- clean Ta(110), C atom (in C10H8Mg; bonded to 2 C and Mg, and to 3 Ta of the surface; one of 2 alike) of reacted MgCp2 (split into C10H8Mg (on Ta) and 2 × H (on Ta)), areal coverage of 0.81 per square nanometer: r²SCAN+rVV10 (remark: other products may be lower) lower end of the C–C bond-length range 1.45 angstrom, d_max(C–C) 1.47 angstrom, bond length d(C-Mg) 2.48 angstrom, min. C-Ta bond length (to surface) 2.26 angstrom, longest adsorbate–surface C–Ta bond 2.52 angstrom, vertical position with respect to the top non-H surface atom prior to adsorption 1.6 angstrom